DFT results

Li2B2S5 (Cmcm) / an independent-particle absorption spectrum (r2SCAN, shifted to HSE06's gap) / Δn(589 nm) 0.478 / n(589 nm) 2.13 / computed energy of the absorption threshold above the fundamental gap 0.19 eV
hexagonal AlSeF (P-6m2) / an independent-particle absorption spectrum (r2SCAN+rVV10, shifted to HSE06's gap) / Δn(589 nm) 0.383 / n(589 nm) 2.05 / computed energy of the absorption threshold above the fundamental gap 2.52 eV
tetragonal CaZnTi2O6 (P42mc) / an independent-particle absorption spectrum (r2SCAN, shifted to HSE06's gap) / Δn(589 nm) 0.031 / n(589 nm) 2.38 / computed energy of the absorption threshold above the fundamental gap 0.34 eV
titanite-type CaTiGeO5 (P21/c) / an independent-particle absorption spectrum (r2SCAN, shifted to HSE06's gap) / Δn(589 nm) 0.159 / n(589 nm) 2.02 / computed energy of the absorption threshold above the fundamental gap 0.12 eV
RaTeI (C2/m) / an independent-particle absorption spectrum (r2SCAN+rVV10, shifted to HSE06's gap) / Δn(589 nm) 3.753 / n(589 nm) 5.14 / computed energy of the absorption threshold above the fundamental gap 0.03 eV
orthorhombic K4ZrTe3Se (Pnma) / an independent-particle absorption spectrum (r2SCAN+rVV10, shifted to HSE06's gap) / Δn(589 nm) 0.093 / n(589 nm) 2.26 / computed energy of the absorption threshold above the fundamental gap 0.04 eV
orthorhombic NaCuHfSe3 (Cmcm) / an independent-particle absorption spectrum (r2SCAN+rVV10, shifted to HSE06's gap) / Δn(589 nm) 0.760 / n(589 nm) 3.29 / computed energy of the absorption threshold above the fundamental gap 0.07 eV
Hg3SnF6 (R-3) / an independent-particle absorption spectrum (r2SCAN, shifted to HSE06's gap) / Δn(589 nm) 0.992 / n(589 nm) 2.20 / computed energy of the absorption threshold above the fundamental gap 0.37 eV
Cs2NaSb (P63/mmc), gap: own, wavelength: 589, thickness: 500 / r²SCAN / Δn(589 nm) 0.663
rhombohedral La2(N2)(CN2) (R-3m) / an independent-particle absorption spectrum (r2SCAN+rVV10, shifted to HSE06's gap) / Δn(589 nm) 0.011 / n(589 nm) 2.61 / computed energy of the absorption threshold above the fundamental gap 0.73 eV
trigonal B3P4N3Se2 (P3) / an independent-particle absorption spectrum (r2SCAN, shifted to HSE06's gap) / Δn(589 nm) 0.020 / n(589 nm) 2.09 / computed energy of the absorption threshold above the fundamental gap 0.24 eV
orthorhombic KMoSbO6 (Ima2) / an independent-particle absorption spectrum (r2SCAN, shifted to HSE06's gap) / Δn(589 nm) 0.048 / n(589 nm) 2.01 / computed energy of the absorption threshold above the fundamental gap 0.06 eV
triclinic ICl3 (P-1) / an independent-particle absorption spectrum (r2SCAN+rVV10, shifted to HSE06's gap) / Δn(589 nm) 1.012 / n(589 nm) 2.37 / computed energy of the absorption threshold above the fundamental gap 0.60 eV
Si2P4O3F2 (P21) / an independent-particle absorption spectrum (r2SCAN+rVV10, shifted to HSE06's gap) / Δn(589 nm) 0.455 / n(589 nm) 2.49 / computed energy of the absorption threshold above the fundamental gap 0.05 eV
triclinic LiCa3NbN4 (P-1) / an independent-particle absorption spectrum (r2SCAN, shifted to HSE06's gap) / Δn(589 nm) 0.135 / n(589 nm) 2.43 / computed energy of the absorption threshold above the fundamental gap 0.18 eV
monoclinic InBr3 (C2/m) / an independent-particle absorption spectrum (r2SCAN+rVV10, shifted to HSE06's gap) / Δn(589 nm) 0.028 / n(589 nm) 2.06 / computed energy of the absorption threshold above the fundamental gap 0.18 eV
NbO2F (Imma) / an independent-particle absorption spectrum (r2SCAN, shifted to HSE06's gap) / Δn(589 nm) 0.782 / n(589 nm) 2.25 / computed energy of the absorption threshold above the fundamental gap 0.35 eV
monoclinic InGa2Se3 (Cm) / an independent-particle absorption spectrum (r2SCAN+rVV10, shifted to HSE06's gap) / Δn(589 nm) 0.002 / n(589 nm) 2.95 / computed energy of the absorption threshold above the fundamental gap 0.21 eV
hexagonal InGaO3 (P63/mmc) / an independent-particle absorption spectrum (r2SCAN+rVV10, shifted to HSE06's gap) / Δn(589 nm) 0.016 / n(589 nm) 1.98 / computed energy of the absorption threshold above the fundamental gap 0.26 eV
Sr2AgPBr2 (R-3m) / an independent-particle absorption spectrum (r2SCAN+rVV10, shifted to HSE06's gap) / Δn(589 nm) 0.551 / n(589 nm) 2.71 / computed energy of the absorption threshold above the fundamental gap 0.05 eV
orthorhombic BaCaSi (Pnma), gap: own, wavelength: 589, thickness: 500 / r²SCAN / Δn(589 nm) 0.502
claudetite II (As2O3) (P21/c) / an independent-particle absorption spectrum (r2SCAN, shifted to HSE06's gap) / Δn(589 nm) 0.068 / n(589 nm) 1.94 / computed energy of the absorption threshold above the fundamental gap 0.26 eV; vs measured: size of the birefringence = 0.14 (claudetite, greatest minus least index), refractive index = 1.92 (claudetite, at 589 nm, anisotropic crystal)
hexagonal NaBeSb (P63/mmc) / an independent-particle absorption spectrum (r2SCAN+rVV10, shifted to HSE06's gap) / Δn(589 nm) 0.239 / n(589 nm) 4.46 / computed energy of the absorption threshold above the fundamental gap 0.64 eV
KMoAsO6 (P312) / an independent-particle absorption spectrum (r2SCAN, shifted to HSE06's gap) / Δn(589 nm) 0.240 / n(589 nm) 2.11 / computed energy of the absorption threshold above the fundamental gap 0.50 eV